DFT results

- FePd [P63/mmc], biaxial ε_∥ = +1%, (0001) plane: DFT (PBEsol) atomic volume 13.4 Å³ per atom
- CoNiGeSi [P21], biaxial ε_∥ = -1.5%, (100) plane: DFT (PBE) cell parameter a 4.640 angstrom, b-axis length 4.520 angstrom, c 4.516 angstrom, volumetric mass density 7.658 g/cc, mean nearest-neighbour distance 2.351 angstrom, shortest Ge–X distance (X in the first shell) 2.405 angstrom